transition-state theory on r²SCAN+rVV10 predicts that the reaction [C4H9S]* + Y(MeCp)3 → MeCp* + [C4H9S]Y(MeCp)2 (Y(MeCp)3 = tris(methylcyclopentadienyl)yttrium) at a full inhibitor layer of butanethiol (bound by BuSH + OH* → C4H9S* + H2O; 3.3 per nm²) on amorphous HfO2 surface bearing 6.7 OH groups per nm² (10 Pa gas pressure, 1.19 nm² cell) (remark: not checked against measurements; crowded by its periodic images; from a constrained structure, not a true saddle; one patch of a glass that a learned potential made; with estimated vibrations) has an Arrhenius activation energy of the surface reaction starting from the adsorbed state at 250 °C of 1.19 eV, a log10 of the frequency factor for reaction of the adsorbed molecule in s⁻¹ at 250 °C of 11.1 and a log10 of the first-order rate constant for reaction of the adsorbed species, in s⁻¹, at 250 °C of -0.3.